clean (100) surface of copper, surface Cu atom (bonded to 8 Cu, and to Si of the adsorbate; level with the adsorbate-free surface's top heavy atom) beside reacted SiH3(NiPr2) (split into C6H16NSi (on Cu) and H (on Cu)), surface concentration Γ = 0.99 nm⁻² by r²SCAN ΔSCF on r²SCAN+rVV10 geometries (remark: its lab check passed, but had no case like this; other products may be lower) => BE(Cu 2p3/2) relative to the Fermi edge with single-line experimental calibration 932.82 eV, ΔBE(Cu 2p3/2) vs. the substrate peak 0.02 eV, Cu 2p3/2 initial-state shift vs. the substrate line -0.09 eV, screening component of the substrate-referenced copper 2p3/2 binding-energy shift 0.11 eV